Simulation summary

C15 Be$_2$Cu was studied in LDA, where its DOS within ~0.2 eV of E$_F$ equals 0.147 states/eV per atom.

Within optB86b-vdW, MgSc2CSb (space group P4/mmm) is found to have a DOS within ~0.2 eV of E$_F$ of 0.402 states/eV per atom.

Within r²SCAN, Ba$_2$CuAgGe$_6$ (space group Amm2, no. 38) is found to have a DOS within ~0.2 eV of E$_F$ of 0.221 states/eV per atom.

Z phase (TaCrN) (under biaxial strain of -0.5% in the (100) plane) was studied in r²SCAN, where its DOS within ~0.2 eV of E$_F$ equals 0.338 states/eV per atom, its elastic strain energy equals 0.970 meV per atom and its average in-plane normal stress (+ tensile, − compressive) equals -2.911 GPa.

ScCu3 (space group P63/mmc) (on the lattice of ScRh3) was studied in AM05, where its DOS within ~0.2 eV of E$_F$ equals 0.586 states/eV per atom.

ZrZnAg (space group I4mm, no. 107) was studied in PBEsol, where its DOS within ~0.2 eV of E$_F$ equals 0.919 states/eV per atom, its average band velocity magnitude at E$_F$ equals 4.234 10⁵ m/s, its polarization-averaged intraband plasma energy equals 5.661 eV, its in-plane Drude plasma frequency equals 6.035 eV, its c-axis unscreened plasma energy equals 4.827 eV and its direction-averaged ρλ equals 7.708 10⁻¹⁶ Ω m².

Within PBEsol, CaAuRuSi$_2$ (space group I$\bar{4}$m2, no. 119) is found to have a DOS within ~0.2 eV of E$_F$ of 0.480 states/eV per atom, a shear modulus (VRH average) of 68.18 GPa, a polycrystalline Young's modulus (Hill) of 174.1 GPa, an elastic constant C$_{11}$ of 201.3 GPa, an elastic constant C$_{12}$ of 93.44 GPa and an elastic constant C$_{13}$ of 90.99 GPa.

ZrSn$_2$ (space group I4/mcm, no. 140) was studied in r²SCAN, where its DOS within ~0.2 eV of E$_F$ equals 0.404 states/eV per atom.

Within LDA, GaAl$_3$N$_3$As (space group Amm2, no. 38) is found to have a DOS within ~0.2 eV of E$_F$ of 0.086 states/eV per atom.

PbSi3C3Sn (space group Pm) (on the lattice of GeSi3C3Sn) was studied in rSCAN, where its DOS within ~0.2 eV of E$_F$ equals 0.172 states/eV per atom.

Y$_2$SiSe (space group P4/mmm, no. 123) was studied in MS2, where its DOS within ~0.2 eV of E$_F$ equals 0.193 states/eV per atom and its average band velocity magnitude at E$_F$ equals 5.447 10⁵ m/s.

TiNbCu$_2$ (space group P4/mmm, no. 123) (constrained to the TiNbZn$_2$ lattice) was studied in PBEsol, where its DOS within ~0.2 eV of E$_F$ equals 1.089 states/eV per atom, its average band velocity magnitude at E$_F$ equals 3.726 10⁵ m/s, its polarization-averaged intraband plasma energy equals 5.910 eV, its in-plane Drude plasma frequency equals 6.324 eV, its c-axis unscreened plasma energy equals 4.978 eV and its direction-averaged ρλ equals 6.445 10⁻¹⁶ Ω m².